Calculated properties

TlInTe5 (I-4); HSE (remark: doubtful: it includes the strain energy of another functional's geometry); enthalpy of mixing ΔH_mix from the I4/m end members In2Te5 and Tl2Te5 0.572 meV per atom